First-principles data

| Formula | System | Method | Remark | Coating-induced work function change [eV] |
|---|---|---|---|---|
| pristine Ir(111) | ordered monolayer of the alkyne C8H6 (R-C≡CH → RCC* + ½ H2, R = phenyl), coverage 3.93 molecules nm⁻², 2 per surface cell | rev-vdW-DF2 | this kind of calculation missed its lab check; such changes were mostly too negative | -2.32 |